Simulation summary

- cubic aluminium [Fm-3m, cubic], substitutional niobium (NbAl): r2SCAN (remark: the same calculation in PBEsol missed its lab check) Ω_rel 2.3 Å^3, formation energy sensitivity to equibiaxial tensile strain in the (111) plane, ∂E_form/∂ε -16 meV/%, formation energy change per unit tensile strain under [100] uniaxial stress -4 meV/%
- the reaction Mo(cyclo[C(CH2)CHCHCHCHCH])* → Mo* + cyclo[C(CH2)CHCHCHCHCH]* on Mo(110): harmonic transition-state theory on optB88-vdW//rev-vdW-DF2 (remark: the same calculation in rev-vdW-DF2 missed its lab check on barriers) log10 of the forward rate constant in s⁻¹ at 200 °C 6.3, log10 of the forward rate constant in s⁻¹ at 300 °C 7.4, log10 of the forward rate constant in s⁻¹ at 400 °C 8.2, common logarithm of the rate constant of the back reaction in s⁻¹ per site, at 300 °C and unit coverages 6.2
- bixbyite indium sesquioxide, copper-on-indium substitution (CuIn), charge 0, spin 1, on the In site with 6 O at a mean 2.18 Å, about S6 symmetry, nucleus: In with 6 O at 2.13 to 2.22 Å, 3.3 Å from the atom with the most spin, mean of 6 alike: HSE06 (remark: the isotropic part lacks core polarization) ¹¹⁵In HFC tensor principal value closest to zero -31.6 MHz, A(¹¹⁵In) principal value (second largest in magnitude) -32.1 MHz, largest-magnitude principal value of the ¹¹⁵In hyperfine tensor -32.1 MHz
- interstitial O in amorphous In-Ga-Zn-O with an In:Ga:Zn atomic ratio of 2:1:3, at a site where it rests at charge 0 as a peroxide ion, with O bonded to Zn at 1.95 Å, Zn at 1.97 Å, Zn at 2.43 Å, and O bonded to Zn at 1.95 Å, In at 2.22 Å: HISS (remark: a learned potential made the glass; not checked against measurements, and a related check on crystals missed; one site in one model) (0/2-) CTL below the CBM 0.96 eV, (0/2-) CTL above the VBM 2.19 eV
- polar orthorhombic Hf0.5Zr0.5O2 (space group Pca2_1) with 6.25% of the cations replaced by Sc and 3.12% of the anions replaced by F, σ = 0, Hf15Zr15Sc2O62F2 SQS (one configuration), homogeneous P reversal through P4_2/nmc: PBEsol (remark: not checked against measurements) ferroelectric switching energy barrier 61.8 meV per formula unit, ΔE(reversed − initial), same dopant site occupancy 7.8 meV per formula unit, spontaneous polarization P_s (half the switched charge along c) 51.8 μC cm⁻²
- an O vacancy holding one H in amorphous In-Al-Zn oxide (In:Al:Zn = 3:1:2), charge +1, with H bonded to Zn at 1.72 Å, In at 2.25 Å, and 2.71 Å from the nearest O: r2SCAN (remark: a learned potential made the glass; this method's wavenumbers just missed their lab check) wavenumber of the stiffest harmonic H mode 1258 1/cm, H Bader charge -0.50 e
- cubic indium(III) arsenide [F-43m, cubic], gold-on-indium substitution (AuIn), dopant-favourable growth limit, (Δμ_Au, Δμ_In) = (0, -0.69) eV with respect to the elements: r2SCAN+rVV10 with HSE06 band edges (remark: not checked against measurements) defect formation energy at the valence band maximum (q = 0) 1.71 eV, defect formation energy at the valence band maximum (q = -1) 2.06 eV, ΔH_f (E_F = E_VBM + E_g/2) 1.71 eV
- formation of Al(N(CH3)2)3I* and TaI4* from Al(N(CH3)2)3* and TaI5* on the Al termination of Al3Ta(110): RPBE//rev-vdW-DF2 activation barrier from reactants adsorbed at infinite separation 1.26 eV
- wurtzite-structure AlN containing 16.7 at.% magnesium and 16.7 at.% zirconium relative to total cations, (0001) thin film under +1% biaxial strain, one quasirandom Al32Mg8Zr8N48 supercell, monodomain state: r2SCAN+rVV10 frozen-ion piezoelectric constant e33 -0.41 C/m2, e33 − e33^(0), with e33^(0) the clamped-ion term 3.10 C/m2, frozen-ion elastic constant C33 373 GPa
- an isolated pair of neutral Be and Kr atoms, lowest electronic state found, head-on collision, by centre-of-mass energy: scalar-relativistic LDA (remark: not checked against measurements) distance of closest approach at 1 eV 2.074 angstrom, distance of closest approach at 3 eV 1.690 angstrom, distance of closest approach at 10 eV 1.349 angstrom, distance of closest approach at 30 eV 1.072 angstrom, distance of closest approach at 100 eV 0.767 angstrom, distance of closest approach at 300 eV 0.530 angstrom
- a vacancy of Ga in free-standing monolayer GaSe: HSE06 (remark: such values missed their lab check) (+/0) CTL above the VBM 0.72 eV, (+/0) CTL below the CBM 2.12 eV, charge-state transition energy E(+1/0) on the absolute vacuum scale -5.59 eV, (0/-) CTL above the VBM 0.78 eV, (0/-) CTL below the CBM 2.07 eV, charge-state transition energy E(0/-1) on the absolute vacuum scale -5.54 eV
- O vacancy in a sandwich of monoclinic HfO2(001) between TaN(001) electrodes, in the m-HfO2 dielectric, 7.6 Å from the terminating plane of the electrode at interface 1, first shell of 3 Hf, density per area 7.5×10¹³ cm⁻²: HSE06 (remark: one site in one model; unstable Bader basins) electrons donated by the defect to the electrode (Bader) 0.00
- amorphous multicomponent oxide with In, Ga and Zn cations in a mole ratio of 1:1:2, O atom (bonded to 2 In, 1 Ga and 1 Zn at 1.86 to 2.23 Å), quenched sample no. 5, free of defects: r2SCAN with semicore states (remark: such values missed their lab check; a learned potential made the glass; the sign means little, as η is near 1) ¹⁷O quadrupole coupling constant (C_Q) 2.62 MHz
- SrTiO3 (perovskite, 8 f.u. cell, 4 Ca in place of Sr), one quasi-random cell, (110) film clamped to the lattice of SrRuO3, space group P1, pseudocubic axes a ≤ b: PBEsol (remark: not checked against measurements; the perovskite cell's tilts and polarity may come from its cation order; functionals give different space groups; for one orientation of the dopants; the cell is polar, so this may be a frozen ferroelectric's response; omits the quantum motion that keeps real SrTiO3 non-polar; includes local shifts around the defects) ionic polarization calculated from formal charges 29.9 μC cm⁻²
- gaseous LaCl2Br⁺, doublet, cation of: bromodichlorolanthanum: ωB97X-D3(BJ) ZPE correction 0.073 eV
- hcp Ru(10-11) with one adsorbed H atom per cell, cut with its top layer 0.34 Å above the next, 105 Å² surface cell: r2SCAN average Ru-H bonding distance, added atoms to substrate atoms 1.89 angstrom
- hydrogenated a-C containing 36 atom % H (C96H54 supercell), reaction C=C + H2O → C(OH)-CH of one molecule with one C=C bond, at one 1.34 Å bond picked as typical, with the attacked C bonded to 1 H and 2 C, and the double bond's other C to 3 C at angles of 117° and 126° to the bond: r2SCAN on r2SCAN+rVV10 geometries (remark: barely checked against measurements; the glass is a bond-switching model; probably about 0.2 eV too low, to judge by coupled cluster on molecules) E(TS) − E(free molecule) − E(empty glass) 2.83 eV, E_TS − E(lowest state of the molecule beside the bond) 2.33 eV
- wurtzite GaN with Gd on 8.33% of the cation sites, (0001) film at 0% biaxial strain, one quasi-random Ga44Gd4N48 cell, single domain: r2SCAN+rVV10 (remark: this method missed its lab check) effective thin-film piezoelectric coefficient d33,f (substrate-clamped, along the surface normal) 3.11 pm/V
- 4H-carborundum, vacancy–fluorine complex (V_Si–F_i), 4H polytype, charge -1, spin 1, on the hexagonal site of Si, about Cs symmetry, nucleus: Si with 4 C at 1.81 to 1.91 Å, 1.81 Å from the atom with the most spin, mean of 2 alike: PBEsol on HSE06 geometries spin-up minus spin-down electron count in the atom's Voronoi cell 0.011 electrons
- tetragonal tantalum monoarsenide [I41md, tetragonal], freestanding 0.69-nm-thick (100)-oriented thin film, 4 monolayers: PBEsol on rescaled r2SCAN geometries (remark: this method missed its lab check on elements' work functions) work function Φ 4.80 eV
- Cl/Si(001)-(2×1), reaction P(SiH3)3(g) + Cl* → P(SiH3)2* + SiH3Cl(g) (exchange with a surface group; the two bonds swap partners) at a surface Ge atom next to Ge, 2.36 nm² surface cell: r2SCAN+rVV10 P-Ge bond length of the newly formed bond in the product 2.33 angstrom
- cubic SrTiO3 [Pm-3m], Cu on Sr's site: DD-RSH-CAM (remark: less sure for a partly filled d or f shell; this method missed its lab check) (+/0) CTL above the VBM 0.62 eV, (+/0) CTL below the CBM 3.64 eV, (0/-) CTL above the VBM 3.70 eV, (0/-) CTL below the CBM 0.57 eV
- H/Si(100)-(2×1) at one H per dimer atom, reaction Mo(MeCp)(CO)2(NO) → Mo(MeCp)(CO)(NO)* + CO (Mo(MeCp)(CO)2(NO) = dicarbonyl(methylcyclopentadienyl)(nitrosyl)molybdenum), 1.18 nm² supercell: rev-vdW-DF2//r2SCAN+rVV10 (remark: not checked against measurements) reaction energy from the separated reactants to the adsorbed products 0.32 eV, net reaction energy with reactants and products at infinite separation 0.44 eV, energy required to desorb the gaseous product 0.12 eV
- HfCp2Cl2 adsorbed on bare θ-TaN(0001), ending in Ta, intact molecule, surface coverage 1.12 nm^-2: vdW-DF2 (remark: partly dissociated, with a bond stretched by over 18%; the surface is metastable, as it has a lower form; at best metastable, as a reacted form is lower in r2SCAN+rVV10) d_min(C_ads-Ta_surf) 2.15 angstrom
- β-Ga$_{2}$O$_{3}$, Tc incorporated on the Ga sublattice, at the Ga site with 4 O neighbors (average distance 1.84 Å), spin moment 1 μB in the +3 charge state and 2 μB in the +2 charge state, with the +2 charge state in a metastable structure: r2SCAN (remark: such values missed their lab check) photoluminescence linewidth at 0 K for recombination of a conduction-band electron with the defect in charge state +3 0.54 eV
- amorphous multicomponent oxide with In, Ga and Zn cations in a mole ratio of 1:2:1, O atom (bonded to 1 In, 2 Ga and 1 Zn; 2.79 Å from the defect) at an O vacancy holding two H (charge +2; as one H on metal and a hydroxyl; the missing O was bonded to 1 In, 2 Ga and 1 Zn; nearest metals Zn at 1.8 Å, In at 2.0 Å, Ga at 2.4 Å, Ga at 2.8 Å and Ga at 3.2 Å): r2SCAN (remark: not checked against measurements; a learned potential made the glass; includes a lasting rearrangement of the glass; without the cell's charged background, about 0.2 eV higher per unit of positive charge; with the core hole its sign may differ) initial-state O 1s core-level shift (CLS) from the mean O binding energy in the defect-free film 0.94 eV, O 1s BE shift (initial state only, same atom, defective minus pristine) 0.23 eV
- amorphous InGaZnO4 (cooled at 3 K/ps), In atom (with a share of the trapped electrons; neighbours O at 2.12, 2.19, 2.20, 2.28 and 2.28 Å; nearest metal In at 2.96 Å; 2.07 Å from the defect) at an O vacancy holding one H (charge -1; as H on metal; the missing O was bonded to 3 In; nearest metals In at 1.6 Å, In at 2.1 Å, In at 2.2 Å, Ga at 2.9 Å and Ga at 3.5 Å): HSE06 ΔSCF on r2SCAN geometries (remark: not checked against measurements; a learned potential made the glass; metals trap two of the electrons, and in HSE06 such forms are almost never as stable as charge +1; without the cell's charged background, about 0.2 eV higher per unit of positive charge) In 3d XPS binding energy shift vs. the mean over In atoms in the defect-free film -0.59 eV
- gaseous SnH2(NHMe2), name: (dimethylamine)dihydridotin: ωB97X-D3(BJ) Hirshfeld partial charge on tin 0.03 e, partial charge (Hirshfeld) per terminal H on the central Sn -0.16 e, Hirshfeld charge on the dimethylamine ligand 0.29 e
- orthorhombic rhodium monosilicide [Pnma, orthorhombic], freestanding 0.64-nm-thick (001)-oriented thin film, 8 atomic planes, Si termination top and bottom, bulk-truncated d_12(Si–Rh) = 0.93 Å, 300 K, I ∥ [100]: r2SCAN (remark: not checked against measurements) ballistic conductance normalised to width 2.65 G₀/nm, ballistic conductance normalised to cross-sectional area 0.322 ×10¹⁵ S/m², ballistic conductance per unit area relative to bulk 2.75, electrical conductivity normalized to the bulk value for the same constant relaxation time 4.37
- TiTaN2 [I41/amd], Ru migration by the vacancy mechanism, an ordered alloy, on N's site, paired with a vacancy of N: PBEsol on r2SCAN geometries (remark: the same calculation in r2SCAN missed its lab check; diffusion in real samples may be far faster) activation energy of diffusion with equilibrium vacancies, referenced to N2 4.14 eV
- zincblende indium(III) phosphide, hydrogen-on-phosphorus substitution (HP), dopant-favourable growth limit, (Δμ_H, Δμ_P) = (-0.71, -0.71) eV with respect to the elements: r2SCAN+rVV10 with HSE06 band edges (remark: not checked against measurements) defect formation energy at the valence band maximum (q = +2) 1.57 eV, defect formation energy at the valence band maximum (q = 0) 2.73 eV, defect formation energy at the valence band maximum (q = -1) 4.24 eV, defect formation energy at the valence band maximum (q = -2) 5.78 eV, ΔH_f (E_F = E_VBM + E_g/2) 2.73 eV
- gas-phase ion-pair dissociation e⁻ + PH2(NH2) → PH(NH2)⁺ + H⁻ + e⁻: ωB97M-V//ωB97X-D3(BJ) (remark: not checked against measurements) thermodynamic threshold energy at 0 K 9.71 eV